{"compound": "Y2IrO6", "space_group": "#150", "method": "r2SCAN meta-GGA", "calculated minimum direct band gap [eV]": 0.89}
{"compound": "rubidium stannate", "space_group": "#63", "method": "HSE06+D3", "calculated minimum direct band gap [eV]": 4.14, "calculated fundamental gap including spin–orbit effects [eV]": 4.14, "density [g/cm3]": 5.08, "E_compound − E_competing phases [meV per atom]": -39}